First-principles data

compound, space group, case, measured, method, remark, result
HfSrO3, R3m, -, HfSrO3 (perovskite): density 7.74 g/cm³ (from unit-cell volume), DFT (PBE), -, density 7.278 g/cm³; lattice constant a 5.864 Å; lattice constant c 7.219 Å; mean distance from the Hf site to its 6 nearest neighbours 2.079 Å
4H-SnSe2, P63mc, -, "SnSe2 (trigonal, P-3m1): density 6.01 g/cm³", PBE+D3(BJ), -, density 6.000 g/cm³; mean distance to the nearest neighbour 2.732 Å; lattice constant a 3.839 Å; lattice constant c 12.00 Å; mean distance from the Se site to its 3 nearest neighbours 2.733 Å
AuNaO2, Cmcm, -, -, DFT (PBEsol), -, density 7.072 g/cm³; mean distance to the nearest neighbour 2.091 Å; lattice constant a 3.592 Å; lattice constant b 11.21 Å; lattice constant c 5.877 Å; mean distance from the Na site to its 9 nearest neighbours 2.678 Å
Zn2AsBr, R3m, -, -, DFT-LDA, -, density 5.021 g/cm³; mean distance to the nearest neighbour 2.402 Å; lattice constant a 4.058 Å; lattice constant c 19.87 Å; mean distance from the Zn site to its first shell of neighbours 2.341 Å
Sn3Se4Te2, P3m1, -, -, rVV10, -, density 5.911 g/cm³; mean distance to the nearest neighbour 2.859 Å; lattice constant a 4.019 Å; lattice constant c 18.62 Å; mean distance from the Sn site to its 6 nearest neighbours 2.879 Å
CdBaOTe, Cmcm, -, -, rev-vdW-DF2, -, density 6.335 g/cm³; mean distance to the nearest neighbour 2.535 Å; lattice constant a 4.380 Å; lattice constant b 14.63 Å; lattice constant c 6.433 Å; mean distance from the Ba site to its 4 nearest neighbours 2.992 Å
Sc, Im-3m, -, "a = 3.752 Å (β, bcc, 1623 K); Sc (hexagonal close packed, P63/mmc): density 2.989 g/cm³ (298 K)", DFT (PBEsol), -, density 3.128 g/cm³; mean distance to the nearest neighbour 3.141 Å; lattice constant a 3.627 Å; shortest distance from Sc to another atom 3.141 Å
NiAs-type PtSb, P6_3/mmc, -, "a = 4.14, c = 5.48 Å (NiAs type (B8))", DFT (PBEsol), -, density 12.79 g/cm³; mean distance to the nearest neighbour 2.751 Å; lattice constant a 4.166 Å; lattice constant c 5.471 Å; mean distance from the Pt site to its 8 nearest neighbours 2.759 Å
BiTiLaKO6, F-43m, -, -, DFT (PBEsol), -, density 6.427 g/cm³; mean distance to the nearest neighbour 2.148 Å; lattice constant a 8.186 Å; mean distance from the Ti site to its 6 nearest neighbours 1.932 Å
Si3GeO8, C2/m, -, -, DFT (PBE), -, density 4.667 g/cm³; mean distance to the nearest neighbour 1.788 Å; lattice constant a 8.575 Å; lattice constant b 5.499 Å; lattice constant c 4.299 Å; β of the conventional cell 90.50 °
SnMgH3, Cmcm, -, -, DFT (PBEsol), -, density 4.034 g/cm³; mean distance to the nearest neighbour 2.015 Å; lattice constant a 3.852 Å; lattice constant b 12.86 Å; lattice constant c 4.856 Å; mean distance from the Sn site to its 7 nearest neighbours 2.298 Å
AsTaO4, Pnna, -, -, DFT (PBE), -, density 6.418 g/cm³; mean distance to the nearest neighbour 1.868 Å; lattice constant a 5.517 Å; lattice constant b 11.85 Å; lattice constant c 5.065 Å; mean distance from the Ta site to its 2 nearest neighbours 1.894 Å
PtTiTe4, P2/m, -, -, PBE+D3(BJ), -, density 8.190 g/cm³; mean distance to the nearest neighbour 2.723 Å; lattice constant a 5.820 Å; lattice constant b 3.912 Å; lattice constant c 6.708 Å; β of the conventional cell 90.48 °
GeSi3, Fmm2, -, -, DFT (PBEsol), -, density 2.988 g/cm³; mean distance to the nearest neighbour 2.360 Å; lattice constant a 3.874 Å; lattice constant b 9.432 Å; lattice constant c 9.544 Å; mean distance from the Ge site to its 4 nearest neighbours 2.403 Å
Sb2Ga3N3As2, R3m, -, -, rev-vdW-DF2, -, density 6.313 g/cm³; mean distance to the nearest neighbour 2.108 Å; lattice constant a 3.185 Å; lattice constant c 57.90 Å; mean distance from the Sb site to its first shell of neighbours 2.175 Å
AlGaSeO6, P-42_1m, -, -, DFT (PBE), -, density 5.196 g/cm³; mean distance to the nearest neighbour 1.856 Å; lattice constant a 4.472 Å; lattice constant c 8.683 Å; mean distance from the Se site to its 6 nearest neighbours 1.834 Å
GeFe2O4, Fd-3m, +2.4% biaxial strain in the (110) plane, "unstrained GeFe2O4 (spinel, Fd-3m): density 5.55 g/cm³", DFT (PBEsol), -, density 5.570 g/cm³; mean distance to the nearest neighbour 1.883 Å; shortest distance from Ge to its first shell of neighbours 1.795 Å; longest distance from Ge to its first shell of neighbours 1.797 Å; strain normal to the (110) plane -2.719 %
Ru3NbTa2, P4/mmm, -, -, DFT (PBEsol), -, density 13.46 g/cm³; mean distance to the nearest neighbour 2.685 Å; lattice constant a 3.043 Å; lattice constant c 10.10 Å; mean distance from the Ta site to its 8 nearest neighbours 2.682 Å
In5AlN4As2, Cm, -, -, DFT (PBEsol), -, density 6.136 g/cm³; mean distance to the nearest neighbour 2.146 Å; lattice constant a 6.413 Å; lattice constant b 11.23 Å; lattice constant c 6.443 Å; β of the conventional cell 109.8 °
Ba2PbSnO6, Fm-3m, -, -, DFT (PBEsol), -, density 7.784 g/cm³; mean distance to the nearest neighbour 2.248 Å; lattice constant a 8.408 Å; mean distance from the Pb site to its 6 nearest neighbours 2.149 Å
InFeO3, R32, -, -, DFT (PBEsol), -, density 6.442 g/cm³; mean distance to the nearest neighbour 2.023 Å; lattice constant a 5.274 Å; lattice constant c 14.04 Å; mean distance from the In site to its 6 nearest neighbours 2.188 Å
CuHgCl4, P-4m2, -, -, PBE+D3(BJ), -, density 4.395 g/cm³; mean distance to the nearest neighbour 2.391 Å; lattice constant a 4.031 Å; lattice constant c 9.440 Å; mean distance from the Cu site to its 4 nearest neighbours 2.251 Å
FeGe2, Fmmm, -, "FeGe2 (tetragonal, I4/mcm): density 7.7 g/cm³", DFT (PBE), -, density 7.737 g/cm³; mean distance to the nearest neighbour 2.524 Å; lattice constant a 4.936 Å; lattice constant b 8.360 Å; lattice constant c 8.368 Å; mean distance from the Ge site to its 15 nearest neighbours 2.909 Å
Mn2SeTe, P-6m2, -, -, DFT (PBE), not the ground state, density 6.212 g/cm³; mean distance to the nearest neighbour 2.738 Å; lattice constant a 3.997 Å; lattice constant c 6.113 Å; mean distance from the Mn site to its 8 nearest neighbours 2.841 Å